DFT results

ZrO2 (polar orthorhombic, Pca2_1) with Al on 6.25% of cation sites and O-site vacancies of which 1.56% of O sites are compensating and 1.56% uncompensated, fully relaxed (zero stress), one Zr30Al2O62 SQS realization, single ferroelectric domain, Voigt axes 1 ∥ long lattice vector and 3 ∥ P counted from fluorite | DFT (PBEsol) (remark: not checked against measurements) | stiffness coefficient C44 66 GPa | stiffness coefficient C55 53 GPa | stiffness coefficient C66 98 GPa
α-cristobalite SiO2(101) with 4.9 single silanols per nm², C atom (in C6H18HfN3; bonded to 3 H and N; one of 2 alike) of the adsorbed product of the step O-Hf(NEtMe)3* + NH3 → O-Hf(NH2)(NEtMe)2* + HNEtMe (earlier: Hf(NEtMe)4 binds at O-H and loses NEtMe as HNEtMe), coverage 0.61 per nm² | r²SCAN on r²SCAN+rVV10 geometries (remark: the product may have lower forms) | C Bader charge (ground state) 0.38 e | atoms-in-molecules (AIM) charge on C with the core vacancy present and its charge counted -0.74 e | adsorbate Bader electron gain in the core-hole state (overstates charge transfer) 0.09 | peak-to-peak variation of the initial-state carbon 1s shift among like atoms 0.32 eV